First-principles data

Calculations on CaSF (C2/m) with SOGGA yield a formation energy of -2.61 eV per atom.
With MACE-MPA-0 (machine-learned potential), we obtain for NiAu2Zn (P4/mmm) a volume of 15.2 Å³ per atom.
With SevenNet-l3i5 (machine-learned potential), we obtain for Ba₂CuO₂F (R3̄m, no. 166) ((0001) in-plane biaxial strain of -1%) a volume of 22.5 Å³ per atom.
With GGA-PBEsol, we obtain for K2Li4LaAcAs4 (C2/m) (+0.5% biaxial strain in the (001) plane) (remark: without LO-TO splitting) a highest zone-center phonon of 388 cm⁻¹.